* hydroxylated α-Al2O3(1-102) surface with 4.1 terminal and 4.1 bridging OH groups per nm², Cl atom (in Cl3Si; bonded to Si; one of 3 alike) of reacted SiCl4 (split into Cl3Si (on O) and Cl (on Al)), coverage 0.82 × 10¹⁴ cm⁻²: r²SCAN+rVV10 (remark: other products may be lower) interatomic distance between bonded Cl and Si atoms 2.01 Å, vertical position with respect to the top non-H surface atom prior to adsorption 1.7 Å
* adsorbate-free Au(111), Cl atom (in ClH2Si; bonded to Si) of the adsorbed product of the step SiH2Cl2 → SiH2Cl* + Cl*, coverage 0.86 × 10¹⁴ cm⁻²: r²SCAN+rVV10 (remark: the real surface's full reconstruction is left out; the product may have lower forms) interatomic distance between bonded Cl and Si atoms 2.08 Å, vertical position with respect to the top non-H surface atom prior to adsorption 3.1 Å